{"compound": "tetragonal LaNiRuGe2", "space_group": "#119", "system": "(100) surface, 6.1 Å film", "method": "HISS", "remark": "doubtful: it includes the strain energy of another functional's geometry", "surface energy γ [J m⁻²]": 1.69}
{"compound": "Ti3Bi", "space_group": "I4/mcm", "system": "(101) surface, 11.8 Å film", "method": "hybrid DFT (HSE06)", "remark": "doubtful: it includes the strain energy of another functional's geometry", "surface energy γ [J m⁻²]": 1.39}
{"compound": "trigonal NiCu5", "space_group": "#164", "system": "(11-20) surface, 7.5 Å film", "method": "WC", "remark": "doubtful: it includes the strain energy of another functional's geometry", "surface energy γ [J m⁻²]": 2.41}
{"compound": "tetragonal La2NBi", "space_group": "#129", "system": "(100) surface, 9.5 Å film", "method": "DFT (r2SCAN)", "surface energy γ [J m⁻²]": 0.83}
{"compound": "monoclinic Rb2Cu2ZrS4", "space_group": "#12", "system": "(010) surface, 7.6 Å film", "method": "DFT (r2SCAN)", "surface energy γ [J m⁻²]": 0.49}
{"compound": "SrPdAuSn2", "space_group": "P4/nmm", "system": "(100) surface, 9.3 Å film", "method": "DFT-PBEsol", "surface energy γ [J m⁻²]": 0.82}
{"compound": "rhombohedral Cs2SnHgBr6", "space_group": "#148", "system": "(10-10) surface, 9.2 Å film", "method": "DFT (r2SCAN)", "remark": "doubtful: the cells may differ in a second way, such as a distortion that only some of them made, so their differences needn't come from the stated change", "surface energy γ [J m⁻²]": 0.08}
{"compound": "Hf2TaAu", "space_group": "P4/mmm", "system": "(110) surface, 11.8 Å film", "method": "hybrid DFT (HSE06)", "remark": "doubtful: it includes the strain energy of another functional's geometry", "surface energy γ [J m⁻²]": 1.96}
{"compound": "triclinic CaSn2S5", "space_group": "#2", "system": "(110) surface, 7.7 Å film", "method": "hybrid DFT (HSE06)", "surface energy γ [J m⁻²]": 0.19}
{"compound": "hexagonal Ti3Co2Al3", "space_group": "#189", "system": "(10-10) surface, 17.4 Å film", "method": "vdW-DF-cx", "remark": "doubtful: it includes the strain energy of another functional's geometry", "surface energy γ [J m⁻²]": 2.66}
{"compound": "rhombohedral InAl3PAs3", "space_group": "#160", "system": "(11-20) surface, 4.1 Å film", "method": "hybrid DFT (HSE06)", "surface energy γ [J m⁻²]": 0.61}
{"compound": "rhombohedral BaLa2Pt", "space_group": "#166", "system": "(11-20) surface, 4.2 Å film", "method": "DFT-PBEsol", "surface energy γ [J m⁻²]": 0.75}
{"compound": "orthorhombic CrRu3", "space_group": "#44", "system": "(100) surface, 5.3 Å film", "method": "hybrid DFT (HSE06)", "remark": "doubtful: it includes the strain energy of another functional's geometry", "surface energy γ [J m⁻²]": 3.29}
{"compound": "tetragonal Au3In4Sn2", "space_group": "#119", "system": "(100) surface, 9.3 Å film", "method": "DFT-PBEsol", "surface energy γ [J m⁻²]": 0.65}
{"compound": "Hf2AlN MAX phase", "space_group": "P63/mmc", "system": "(10-10) surface, 13.7 Å film", "method": "r2SCAN+SOC", "remark": "doubtful: it includes the strain energy of another functional's geometry", "surface energy γ [J m⁻²]": 2.56}
{"compound": "monoclinic CoFe2Se4", "space_group": "#12", "system": "(010) surface, 8.7 Å film", "method": "DFT (r2SCAN)", "remark": "doubtful: it includes the strain energy of another functional's geometry", "surface energy γ [J m⁻²]": 0.43}
{"compound": "monoclinic La4CSe3", "space_group": "#13", "system": "(110) surface, 10.7 Å film", "method": "hybrid DFT (HSE06)", "remark": "doubtful: it includes the strain energy of another functional's geometry", "surface energy γ [J m⁻²]": 0.78}
{"compound": "tetragonal BaMgCu", "space_group": "#129", "system": "(100) surface, 10.8 Å film", "method": "DFT (r2SCAN)", "surface energy γ [J m⁻²]": 0.65}
{"compound": "Hf4RhIn", "space_group": "P4/mmm", "system": "(110) surface, 6.8 Å film", "method": "DFT (r2SCAN)", "surface energy γ [J m⁻²]": 1.88}
{"compound": "tetragonal PtNi2CuAl4", "space_group": "#99", "system": "(110) surface, 4.1 Å film", "method": "DFT-PBEsol", "surface energy γ [J m⁻²]": 1.53}
{"compound": "monoclinic SrCa4S5", "space_group": "#12", "system": "(110) surface, 11.4 Å film", "method": "DFT (r2SCAN)", "surface energy γ [J m⁻²]": 1.14}
{"compound": "monoclinic SrSnS2", "space_group": "#11", "system": "(100) surface, 8.4 Å film", "method": "DFT (r2SCAN)", "surface energy γ [J m⁻²]": 0.42}
{"compound": "MoP", "space_group": "I41md", "system": "(110) surface, 7.9 Å film", "method": "DFT (r2SCAN)", "surface energy γ [J m⁻²]": 2.03}
{"compound": "SrScCuTe3", "space_group": "P21/m", "system": "(010) surface, 4.2 Å film", "method": "optB88-vdW", "remark": "doubtful: it includes the strain energy of another functional's geometry", "surface energy γ [J m⁻²]": 0.54}